Simulation summary

Formula & System & Functional & Remark & Arrhenius desorption activation energy of the intact molecule at 250 °C [eV] & log10 k_des (k_des in s⁻¹) for desorption of the intact molecule at 150 °C & log10 k_des (k_des in s⁻¹) for desorption of the intact molecule at 250 °C & log10 k_des (k_des in s⁻¹) for desorption of the intact molecule at 350 °C & log10 k_des (k_des in s⁻¹) for desorption of the intact molecule at 450 °C \\
\hline
amorphous SiO2 with 4.1 OH per nm² & tris(cyclopentadienyl)lanthanum adsorbed, 1.45 nm² cell & transition-state theory on HSE06-D3(BJ)//r2SCAN+rVV10 & not checked against measurements; one patch of a glass that a learned potential made; the slab has a lower form & 1.49 & 0.2 & 3.6 & 5.9 & 7.5 \\